Hf2MnRb2Se6 [C2/m] / r2SCAN+rVV10 / rubidium 4p occupation number per atom: 6.0 / occupied Rb 4p band center relative to the valence band maximum: -11.30 eV / manganese 3d occupation number per atom: 5.3 / occupied Mn 3d band center relative to the valence band maximum: -2.74 eV / hafnium 5d occupation number per atom: 2.6 / selenium 4p occupation number per atom: 4.8
AlBa2Ge [P2_1/m] / r²SCAN / principal EFG component V_zz at the Al site: -1.31 ×10²¹ V/m² / electric field gradient asymmetry η at the aluminum nucleus: 0.97 / modulus of the aluminum nuclear quadrupole coupling e²Qq/h: 4.64 MHz / highest pure quadrupole resonance frequency of aluminum: 1.23 MHz / principal EFG component V_zz at the Ge site: -2.44 ×10²¹ V/m² / electric field gradient asymmetry η at the germanium nucleus: 0.69
TlCuSbTe3 [P21/m] / r2SCAN+rVV10 / principal EFG component V_zz at the Sb site: 2.54 ×10²¹ V/m² / electric field gradient asymmetry η at the antimony nucleus: 0.25 / modulus of the antimony nuclear quadrupole coupling e²Qq/h: 33.4 MHz / highest pure quadrupole resonance frequency of antimony: 9.90 MHz
NiSe6V2 [C2/m] / HSE06 / calculated bandgap: 0.00 eV
C8H4N8Tl2 [C2/c] / r2SCAN + SOC / r2SCAN+SOC band gap: 3.06 eV
F2O2Rb [P-1] / r2SCAN+rVV10 / rubidium 4p occupation number per atom: 6.0 / occupied Rb 4p band center relative to the valence band maximum: -6.91 eV / oxygen 2p occupation number per atom: 3.5 / occupied O 2p band center relative to the valence band maximum: -6.14 eV / fluorine 2p occupation number per atom: 5.6 / occupied F 2p band center relative to the valence band maximum: -0.59 eV
Fr2PdSe2 [Immm] / r2SCAN+rVV10 / n-type DOS effective mass: 3.2 mₑ / effective density of states for electrons at T = 300 K: 1.4e+20 per cm³ / energy separation to the next conduction band: 2.00 eV / hole effective mass m_h*: 0.98 mₑ / density-of-states mass m_d* for holes: 0.97 mₑ / hole effective density of states (Nv) at 300 K: 2.4e+19 per cm³
Ta2MoO6 [P-31m] / r2SCAN+U / n-type DOS effective mass: 2.5 mₑ / effective density of states for electrons at T = 300 K: 9.7e+19 per cm³ / splitting between the lowest CB and the next like-spin CB: 0.49 eV / hole effective mass m_h*: 1.2 mₑ / density-of-states mass m_d* for holes: 2.3 mₑ / hole effective density of states (Nv) at 300 K: 8.6e+19 per cm³
GaHSiSr [P3m1] / r²SCAN / r2SCAN band gap without spin-orbit coupling: 0.70 eV
Ag4HgS7Si2 [Cc] / r²SCAN / band gap pressure coefficient: 38.0 meV/GPa / calculated band-gap deformation potential dE_g/d ln V: -1.99 eV / calculated slope of the minimum direct gap vs. ln(V/V_0): -2.13 eV / bulk modulus −V(∂P/∂V): 52.2 GPa
Pt5Si4Sr2 [Fmmm] / r²SCAN / DOS at E_F with SOC: 0.44 per eV per atom
Na3MnSiO4(CO3) [P21/m] / r2SCAN+U shifted to the HSE06 gap / refractive index at 589 nm in a direction 22° from the a axis: 1.63 / refractive index n along [010] at λ = 589 nm: 1.72 / index of refraction at 589 nm for light polarized 22° from the c-axis: 1.75
inverse perovskite Ca3OPb / r²SCAN / ratio of bulk modulus to shear modulus: 1.15 / speed of sound (longitudinal): 4.98 km/s / transverse sound velocity: 3.16 km/s / average elastic wave velocity v_m: 3.48 km/s / Debye temperature θ_D: 366 K / minimum lattice thermal conductivity: 0.79 W m-1 K-1
AgHfLiTe3 [P2_1/m] / r2SCAN+rVV10 / principal EFG component V_zz at the Hf site: -8.41 ×10²¹ V/m² / electric field gradient asymmetry η at the hafnium nucleus: 0.95 / modulus of the hafnium nuclear quadrupole coupling e²Qq/h: 685 MHz / highest pure quadrupole resonance frequency of hafnium: 132 MHz
CuFeGe4 [I4/mcm] / r²SCAN / Bader partial charge averaged over Fe sites: -0.04 e / Bader partial charge averaged over Cu sites: 0.05 e / Bader partial charge averaged over Ge sites: 0.00 e
Cu3Ge [P6_3/mmc] / r²SCAN / minimum Cu–Cu interatomic distance: 2.57 Å / minimum copper–germanium bond distance d_min: 2.59 Å